Simulation summary

Bi-II | DFT (PBE) | near-Fermi-level density of states (DOS, window half-width ≈ 0.4 eV) 0.573 states/eV per atom
cubic InO3W (Pm-3m), relaxed from Pm-3m | DFT (PBEsol) (remark: doubtful) | near-Fermi-level density of states (DOS, window half-width ≈ 0.4 eV) 0.253 states/eV per atom
WNbSi4 (Cmme) | SCAN | near-Fermi-level density of states (DOS, window half-width ≈ 0.4 eV) 0.245 states/eV per atom
W3VS8 (P-6m2), -2.25% biaxial strain in the (0001) plane | DFT-LDA | near-Fermi-level density of states (DOS, window half-width ≈ 0.4 eV) 0.211 states/eV per atom | largest local spin magnetic moment μ_spin 0.003 μ_B
monoclinic HfNb2O8Zr (P2), in the unit cell of HfZrTi2O8 | r2SCAN meta-GGA (remark: doubtful) | near-Fermi-level density of states (DOS, window half-width ≈ 0.4 eV) 0.489 states/eV per atom
hexagonal N2TaZr (P-6) | DFT (PBE) | near-Fermi-level density of states (DOS, window half-width ≈ 0.4 eV) 0.406 states/eV per atom
orthorhombic Si11Sn (C222), +1.6% equibiaxial strain in (001) | r2SCAN meta-GGA | near-Fermi-level density of states (DOS, window half-width ≈ 0.4 eV) 0.342 states/eV per atom | mean in-plane normal stress in the tension-positive convention 3.067 GPa
AuBi (P4/nmm), on the lattice of InBi | r2SCAN+rVV10 | near-Fermi-level density of states (DOS, window half-width ≈ 0.4 eV) 0.714 states/eV per atom | highest zone-center phonon frequency of the computed cell 97.86 cm-1